{"compound": "formation of the O⁺ fragment ion from gaseous Ta(O)H⁺ by neutral loss of TaH", "method": "ωB97M-V//ωB97X-D3(BJ)", "remark": "not checked against measurements; includes a large, rough spin-orbit shift; a ground state's spin is unsure", "reaction energy for dissociation at 0 K [eV]": 13.85}
{"compound": "conversion of Ta(NH₂)I₃* to Ta(HI)(NH)I₂* on N-terminated ε-TaN(101̄1)", "method": "r²SCAN+rVV10//rev-vdW-DF2", "remark": "this method puts whole depositions too far uphill", "ΔE_rxn (species adsorbed separately) [eV]": 1.70}
{"compound": "YF₃(010) surface", "system": "reaction Y* + 3 F* + 3 HCl(g) → Y vacancy + YCl3(g) + 3 HF(g) at a top Y atom (originally bonded to 8 F), cell area 1.66 nm²", "method": "rev-vdW-DF2//r²SCAN+rVV10", "remark": "r2SCAN+rVV10 missed its lab check on which materials etch", "overall energy of reaction per atom etched [eV]": 5.90}
{"compound": "CH₃C(CH)OH adsorbed on the Cu(111) surface", "method": "rev-vdW-DF2", "Bader net charge Q_ads [e]": -0.29, "adsorbate-induced work function change, one adsorbate per 0.9 nm² [eV]": -0.57, "ω_max of the adsorbate (harmonic) [cm⁻¹]": 3210}